Simulation summary

Cu (Fm-3m), Mo_Cu-C_i pair, 108-site supercell, 1.88 Å apart, sharing 4 host neighbours, C beside 5 Cu
functional: r2SCAN meta-GGA
remark: not checked against measurements
E_bind (> 0 attractive, < 0 repulsive): 1.282 eV

OH-terminated amorphous SiO2 (4.1 OH nm⁻²), reaction Ru(PhEt)(Et-chd) → Ru(PhEt)* + Et-chd (Ru(PhEt)(Et-chd) = (1-ethyl-1,4-cyclohexadiene)(ethylbenzene)ruthenium) at a full inhibitor layer of (dimethylamino)trimethylsilane (bound by SiMe3(NMe2) + H* → SiC3H9* + C2H7N; 2.8 per nm²), 1.45 nm² cell
functional: optB88-vdW//r2SCAN+rVV10
remark: not checked against measurements; a higher saddle may lie on the way; from a constrained structure, not a true saddle; one patch of a glass that a learned potential made; the constraint may raise the top; the slab has a lower form; the top is only rough
E_TS − E(separated reactants): 3.16 eV
inhibitor-induced shift in transition-state energy (inhibited minus uninhibited surface, each at its best site): 3.19 eV

organosilicate glass (SiCOH) with CH3/Si = 2/3 (Si27C18O45H54 model), reaction Si-O + H2O → Si-OH + H-O of one molecule with one Si-O bond, at one 1.61 Å bond picked for a low transition state, with the attacked Si bonded to 4 O, and the leaving O to 2 Si at an angle of 133° to the bond, in the product
functional: r2SCAN+rVV10
remark: the glass is a bond-switching model
Bader charge on the attacked Si atom: 3.26 e
net atomic charge of the leaving O from Bader analysis: -1.48 e
net Bader charge on the reacting molecule's O: -1.49 e
transferred-H Bader charge: 0.66 e

bare W(110) slab, reaction [C2H3O2]* + HfCp(OMe)3 → OMe* + [C2H3O2]Hf(C5H5)(OMe)2* (HfCp(OMe)3 = (cyclopentadienyl)trimethoxohafnium) at a full inhibitor layer of acetic acid (bound by AcOH → C2H3O2* + ½ H2; 7.4 per nm²), 1.48 nm² cell, gas at 10 Pa
functional: transition-state theory on rev-vdW-DF2//r2SCAN+rVV10
remark: not checked against measurements; from a constrained structure, not a true saddle; the final products' energy is unknown; with estimated vibrations
common logarithm of the net per-site reaction rate in s⁻¹ at 150 °C, competition from other reactions ignored: -65.4
common logarithm of the net per-site reaction rate in s⁻¹ at 250 °C, competition from other reactions ignored: -54.3
common logarithm of the net per-site reaction rate in s⁻¹ at 350 °C, competition from other reactions ignored: -46.8

gas-phase reaction Ca(NEt2)2 → Ca(NEt2) + NEt2
functional: PBE0-D3(BJ)
r(Ca-N), leaving ligand, reactant geometry: 2.189 Å
total bond order to the leaving ligand (Wiberg-Mayer analysis): 0.36
k_rel (relaxed force constant) of the bond undergoing dissociation: 160 N/m
Bader fragment charge of the leaving ligand before dissociation: -0.78 e
electronic dissociation energy to unrelaxed fragments: 282 kJ/mol

bond scission of adsorbed Ta(CH3)2 that gives Ta(CH3)* and CH3* on the Al-terminated (110) surface of Al3Ta
functional: harmonic transition-state theory on rev-vdW-DF2
remark: this method missed its lab check on barriers; the saddle has no imaginary mode on a rigid slab
decadic logarithm of the forward rate coefficient in s⁻¹ at 200 °C: 3.7
decadic logarithm of the forward rate coefficient in s⁻¹ at 300 °C: 5.3
decadic logarithm of the forward rate coefficient in s⁻¹ at 400 °C: 6.3
log10 k_b (s⁻¹ per site, unit coverages) at 300 °C: 9.3

amorphous In-Ga-Zn-O (In:Ga:Zn = 1:2:1), Zn atom (bonded to 3 O; to 4 O without the defect; 2.08 Å from the defect) at an O vacancy holding one H (charge +1; as H on metal; the missing O was bonded to 1 Ga and 3 Zn; nearest metals Zn at 1.7 Å, Zn at 1.9 Å, Zn at 2.1 Å, Ga at 2.7 Å and In at 3.5 Å)
functional: r2SCAN meta-GGA
remark: not checked against measurements; a learned potential made the glass; without the cell's charged background, about 0.2 eV higher per unit of positive charge; with the core hole its sign may differ
initial-state Zn 1s core-level shift (CLS) from the mean Zn binding energy in the defect-free film: 0.95 eV
initial-state contribution to the Zn 1s binding energy shift, referenced to the same atom with no defect present: 0.97 eV

bare β-Ga2O3(010), 1.37 nm² cell
functional: r2SCAN+rVV10
remark: the surface is metastable, as it has a lower form
E_VBM − E_vac of the slab: -6.41 eV
E_LUMO − E_vac of the slab: -4.48 eV

clean C54-TiSi2(001), C atom (bonded to 3 H and C; 2.9 Å above the adsorbate-free surface's top heavy atom) of intact adsorbed acetone, coverage 0.64 per nm²
functional: PBEsol ΔSCF on r2SCAN+rVV10 geometries
remark: its lab check passed, but had no case like this; the thin slab distorts; the surface is metastable, as it has a lower form
C 1s core-electron binding energy (CEBE) from E_F on a scale anchored to one measured line: 285.03 eV

CH3CHCH2 adsorbed on an aluminum-terminated γ-TiAl(110) slab
functional: rev-vdW-DF2
maximum C–H bond distance in the adsorbate: 1.10 Å
maximum C-C bond length within the adsorbate: 1.49 Å

isolated neutral N–Co atom pair, lowest electronic state found, head-on collision, by centre-of-mass energy
functional: scalar-relativistic ωB97M-V
remark: not checked against measurements
turning-point distance for a collision energy of 1000 eV: 0.3601 Å
turning-point distance for a collision energy of 3000 eV: 0.2235 Å

gas-phase reaction SiCl3CH3 → SiCl2CH2 + HCl
functional: r2SCAN-D4//PBE0-D3(BJ)
remark: the same calculation in ωB97M-V missed its lab check on main-group barriers; the saddle lies below the separated products
activation enthalpy ΔH‡ at 298 K, one step: 324.7 kJ/mol